DFT results

formula	space group	theory	result
CaPdGeO5	C2/c	r2SCAN	n-type DOS effective mass 1.2 m_e; effective density of states in the conduction band at 300 K 3.2e+19 per cm³; energy separation to the next conduction band 0.35 eV; hole eff. mass 2.2 m_e; valence-band density-of-states effective mass 6.1 m_e; effective valence band density of states (300 K) 3.8e+20 per cm³
TmNa3Br6	C2	r2SCAN+rVV10	n-type DOS effective mass 2.9 m_e; effective density of states in the conduction band at 300 K 1.3e+20 per cm³; energy separation to the next conduction band 0.09 eV; hole eff. mass 2.5 m_e; valence-band density-of-states effective mass 4.4 m_e; effective valence band density of states (300 K) 2.3e+20 per cm³
MgRbBrCl2	P4/mmm	r2SCAN+rVV10	n-type DOS effective mass 0.36 m_e; effective density of states in the conduction band at 300 K 5.4e+18 per cm³; energy separation to the next conduction band 1.33 eV; hole eff. mass 1.6 m_e; valence-band density-of-states effective mass 3.6 m_e; effective valence band density of states (300 K) 1.7e+20 per cm³
BaOHBr	Pnma	r2SCAN	n-type DOS effective mass 0.39 m_e; effective density of states in the conduction band at 300 K 6.2e+18 per cm³; energy separation to the next conduction band 0.24 eV; hole eff. mass 2.4 m_e; valence-band density-of-states effective mass 2.3 m_e; effective valence band density of states (300 K) 8.5e+19 per cm³
Cs2RbCmF6	Fm-3m	r2SCAN	n-type DOS effective mass 0.30 m_e; effective density of states in the conduction band at 300 K 4.2e+18 per cm³; ΔE to next CB (same spin) 1.49 eV; absolute energy difference between the majority- and minority-spin conduction band edges 0.11 eV; hole eff. mass 29 m_e; valence-band density-of-states effective mass 35 m_e
Al2K3Sb3	Cmcm	r2SCAN+rVV10	n-type DOS effective mass 0.72 m_e; effective density of states in the conduction band at 300 K 1.5e+19 per cm³; energy separation to the next conduction band 0.93 eV; hole eff. mass 0.64 m_e; valence-band density-of-states effective mass 0.83 m_e; effective valence band density of states (300 K) 1.9e+19 per cm³
AcHCl2	P21/m	r2SCAN	n-type DOS effective mass 3.2 m_e; effective density of states in the conduction band at 300 K 1.5e+20 per cm³; energy separation to the next conduction band 0.34 eV; hole eff. mass 1.7 m_e; valence-band density-of-states effective mass 3.1 m_e; effective valence band density of states (300 K) 1.4e+20 per cm³
Al4EuS7	Pmn21	r2SCAN	n-type DOS effective mass 0.49 m_e; effective density of states in the conduction band at 300 K 8.5e+18 per cm³; ΔE to next CB (same spin) 0.41 eV; absolute energy difference between the majority- and minority-spin conduction band edges 0.23 eV; valence-band density-of-states effective mass 47 m_e; effective valence band density of states (300 K) 8.1e+21 per cm³
TiBi3SbO9	P21	r2SCAN	n-type DOS effective mass 3.7 m_e; effective density of states in the conduction band at 300 K 1.8e+20 per cm³; energy separation to the next conduction band 0.00 eV; hole eff. mass 5.0 m_e; valence-band density-of-states effective mass 10 m_e; effective valence band density of states (300 K) 8e+20 per cm³
Cr2PdKO8	P-3	r2SCAN	n-type DOS effective mass 8.1 m_e; effective density of states in the conduction band at 300 K 5.8e+20 per cm³; ΔE to next CB (same spin) 0.02 eV; hole eff. mass 3.1 m_e; valence-band density-of-states effective mass 6.8 m_e; effective valence band density of states (300 K) 4.5e+20 per cm³
Er3Si3O10F	P21/c	r2SCAN	n-type DOS effective mass 0.49 m_e; effective density of states in the conduction band at 300 K 8.5e+18 per cm³; energy separation to the next conduction band 0.55 eV; hole eff. mass 7.1 m_e; valence-band density-of-states effective mass 11 m_e; effective valence band density of states (300 K) 9e+20 per cm³
MoYBa2O6	P21/c	r2SCAN+U	n-type DOS effective mass 0.78 m_e; effective density of states in the conduction band at 300 K 1.7e+19 per cm³; ΔE to next CB (same spin) 0.00 eV; absolute energy difference between the majority- and minority-spin conduction band edges 0.53 eV; hole eff. mass 3.7 m_e; valence-band density-of-states effective mass 4.7 m_e
GdHS	P63/mmc	r2SCAN	n-type DOS effective mass 0.53 m_e; effective density of states in the conduction band at 300 K 9.7e+18 per cm³; ΔE to next CB (same spin) 0.33 eV; hole eff. mass 0.37 m_e; valence-band density-of-states effective mass 0.63 m_e; effective valence band density of states (300 K) 1.3e+19 per cm³
LaTlSe2	R-3m	r2SCAN+rVV10	n-type DOS effective mass 3.2 m_e; effective density of states in the conduction band at 300 K 1.4e+20 per cm³; energy separation to the next conduction band 0.27 eV; hole eff. mass 0.37 m_e; valence-band density-of-states effective mass 0.37 m_e; effective valence band density of states (300 K) 5.7e+18 per cm³
BiCe2Tl3Se6	C2/m	r2SCAN+rVV10	n-type DOS effective mass 0.34 m_e; effective density of states in the conduction band at 300 K 5e+18 per cm³; ΔE to next CB (same spin) 0.43 eV; valence-band density-of-states effective mass 33 m_e; effective valence band density of states (300 K) 4.8e+21 per cm³; separation of the two highest valence bands in the VBM spin channel 0.65 eV
GeP2Se6	R3	r2SCAN+rVV10	n-type DOS effective mass 0.22 m_e; effective density of states in the conduction band at 300 K 2.5e+18 per cm³; energy separation to the next conduction band 2.21 eV; hole eff. mass 1.5 m_e; valence-band density-of-states effective mass 5.4 m_e; effective valence band density of states (300 K) 3.1e+20 per cm³
C15H13ClN2S	P-1	r2SCAN+rVV10	n-type DOS effective mass 3.5 m_e; effective density of states in the conduction band at 300 K 1.7e+20 per cm³; energy separation to the next conduction band 0.10 eV; hole eff. mass 7.7 m_e; valence-band density-of-states effective mass 8.4 m_e; effective valence band density of states (300 K) 6.1e+20 per cm³
elpasolite HoNaRb2F6	-	r2SCAN	n-type DOS effective mass 0.51 m_e; effective density of states in the conduction band at 300 K 9e+18 per cm³; energy separation to the next conduction band 1.85 eV; hole eff. mass 6.2 m_e; valence-band density-of-states effective mass 20 m_e; effective valence band density of states (300 K) 2.3e+21 per cm³
PdHg2KBr8	P-1	r2SCAN+rVV10	n-type DOS effective mass 3.7 m_e; effective density of states in the conduction band at 300 K 1.8e+20 per cm³; ΔE to next CB (same spin) 0.11 eV; hole eff. mass 5.3 m_e; valence-band density-of-states effective mass 7.4 m_e; effective valence band density of states (300 K) 5.1e+20 per cm³
CdBr2	P63mc	r2SCAN+rVV10	n-type DOS effective mass 0.29 m_e; effective density of states in the conduction band at 300 K 3.8e+18 per cm³; energy separation to the next conduction band 1.04 eV; hole eff. mass 2.9 m_e; valence-band density-of-states effective mass 11 m_e; effective valence band density of states (300 K) 9.3e+20 per cm³
Co2ZnCdF8	Cmmm	r2SCAN+U	n-type DOS effective mass 0.49 m_e; effective density of states in the conduction band at 300 K 8.6e+18 per cm³; ΔE to next CB (same spin) 0.69 eV; valence-band density-of-states effective mass 25 m_e; effective valence band density of states (300 K) 3.2e+21 per cm³; separation of the two highest valence bands in the VBM spin channel 0.00 eV
Mn2PdO6	P-31m	r2SCAN+U+rVV10	n-type DOS effective mass 4.0 m_e; effective density of states in the conduction band at 300 K 2e+20 per cm³; ΔE to next CB (same spin) 0.00 eV; hole eff. mass 1.8 m_e; valence-band density-of-states effective mass 4.4 m_e; effective valence band density of states (300 K) 2.3e+20 per cm³
InTiTaO6	P-31c	r2SCAN	n-type DOS effective mass 1.7 m_e; effective density of states in the conduction band at 300 K 5.6e+19 per cm³; energy separation to the next conduction band 0.37 eV; hole eff. mass 2.0 m_e; valence-band density-of-states effective mass 7.9 m_e; effective valence band density of states (300 K) 5.6e+20 per cm³
CsRb2PuF6	P21/c	r2SCAN	n-type DOS effective mass 22 m_e; effective density of states in the conduction band at 300 K 2.6e+21 per cm³; ΔE to next CB (same spin) 0.00 eV; absolute energy difference between the majority- and minority-spin conduction band edges 0.30 eV; valence-band density-of-states effective mass 24 m_e; effective valence band density of states (300 K) 2.9e+21 per cm³
C6H6BBrO2	P-1	r2SCAN+rVV10	n-type DOS effective mass 2.8 m_e; effective density of states in the conduction band at 300 K 1.2e+20 per cm³; energy separation to the next conduction band 0.01 eV; hole eff. mass 2.4 m_e; valence-band density-of-states effective mass 4.0 m_e; effective valence band density of states (300 K) 2e+20 per cm³
GaCoTlO4	Imma	r2SCAN+U	n-type DOS effective mass 0.20 m_e; effective density of states in the conduction band at 300 K 2.3e+18 per cm³; ΔE to next CB (same spin) 2.41 eV; hole eff. mass 2.9 m_e; valence-band density-of-states effective mass 5.2 m_e; effective valence band density of states (300 K) 3e+20 per cm³
Na2Cu(SO4)2·6H2O	P21/c	r2SCAN	n-type DOS effective mass 21 m_e; effective density of states in the conduction band at 300 K 2.4e+21 per cm³; ΔE to next CB (same spin) 0.00 eV; absolute energy difference between the majority- and minority-spin conduction band edges 3.00 eV; valence-band density-of-states effective mass 14 m_e; effective valence band density of states (300 K) 1.3e+21 per cm³
Ga4SiSe7	Pc	r2SCAN+rVV10	n-type DOS effective mass 0.34 m_e; effective density of states in the conduction band at 300 K 5e+18 per cm³; energy separation to the next conduction band 0.10 eV; hole eff. mass 2.1 m_e; valence-band density-of-states effective mass 3.0 m_e; effective valence band density of states (300 K) 1.3e+20 per cm³
perovskite ScEuO3	-	r2SCAN	n-type DOS effective mass 14 m_e; effective density of states in the conduction band at 300 K 1.3e+21 per cm³; ΔE to next CB (same spin) 0.00 eV; absolute energy difference between the majority- and minority-spin conduction band edges 3.88 eV; hole eff. mass 4.2 m_e; valence-band density-of-states effective mass 4.3 m_e
KGdPdO3	C2/m	r2SCAN	n-type DOS effective mass 3.4 m_e; effective density of states in the conduction band at 300 K 1.6e+20 per cm³; ΔE to next CB (same spin) 0.13 eV; hole eff. mass 2.5 m_e; valence-band density-of-states effective mass 10 m_e; effective valence band density of states (300 K) 8.1e+20 per cm³
TaSr5N5	Pbcm	r2SCAN	n-type DOS effective mass 0.41 m_e; effective density of states in the conduction band at 300 K 6.5e+18 per cm³; energy separation to the next conduction band 0.50 eV; hole eff. mass 5.5 m_e; valence-band density-of-states effective mass 7.8 m_e; effective valence band density of states (300 K) 5.4e+20 per cm³
RhMgLiF6	P42nm	r2SCAN	n-type DOS effective mass 9.2 m_e; effective density of states in the conduction band at 300 K 7.1e+20 per cm³; energy separation to the next conduction band 0.00 eV; hole eff. mass 29 m_e; valence-band density-of-states effective mass 25 m_e; effective valence band density of states (300 K) 3.1e+21 per cm³